MACE-MPA-0 (machine-learned potential) gives a (110)-oriented surface of SnGeO4 (I4_1md, no. 109) (9.4 Å film) a surface energy of 0.91 J/m^2.
DFT-PBEsol gives a (010)-oriented surface of Bi2Sb2Se3Te3 (C2/m, no. 12) (8.4 Å film) a surface energy of 0.40 J/m^2.
DFT-PBE predicts that a (0001)-oriented surface of In3Sr (P6_3/mmc, no. 194) (7.5 Å film) (remark: doubtful: it includes the strain energy of another functional's geometry) has a surface energy of 0.46 J/m^2.
DFT-PBE predicts that the (010) surface of alpha-Bi2Pd (C2/m) (8.5 Å film) (remark: doubtful: it includes the strain energy of another functional's geometry) has a surface energy of 0.62 J/m^2.
DFT-PBE predicts that the (11-20) surface of Sn3Se2Te (P-3m1) (4.4 Å film) has a surface energy of 0.14 J/m^2.
DFT-PBE gives a (100)-oriented surface of TaNbN2 (Imm2, no. 44) (4.4 Å film) (remark: doubtful: it includes the strain energy of another functional's geometry) a surface energy of 3.00 J/m^2.
SevenNet-0 (machine-learned potential) gives the (11-20) surface of GaAlAsSb (P3m1) (4.2 Å film) a surface energy of 0.35 J/m^2.
MACE-MPA-0 (machine-learned potential) gives the (100) surface of GeSiO4 (P-421m) (8.7 Å film) a surface energy of 0.95 J/m^2.